DFT results

When the band of the C-H stretch of CH2 bonded to C and N (the lower in wavenumber of 2 such; one mode per cell) at the reacting site after the step O-H* + Hf(NEtMe)4 → O-Hf(NEtMe)3* + HNEtMe on silicon (100)-(2×1) surface with one OH group and one hydrogen atom per dimer and the groups lined up on one side of the row (simulation cell of 1.2 nm²) is calculated with PBEsol (remark: not checked against measurements; the product may have lower forms; rough, from few k-points), the integrated IR absorption intensity per cell, summed over both in-plane polarisations is 66 km/mol.
When the band of the Si-O stretch of O bonded to two Si (mixed with the O-Si stretch of SiH3 bonded to O; one mode per cell) at the reacting site before the step O-SiH3* + H2O → O-SiH2(OH)* + H2 (earlier: SiH3(NiPr2) binds at O-H and loses NiPr2 as HNiPr2) on OH-terminated α-cristobalite SiO$_{2}$(101) with 4.9 single Si-OH groups per nm² (simulation cell of 1.6 nm²) is calculated with PBEsol (remark: not checked against measurements; rough, from few k-points), the integrated IR absorption intensity per cell, summed over both in-plane polarisations is 93 km/mol.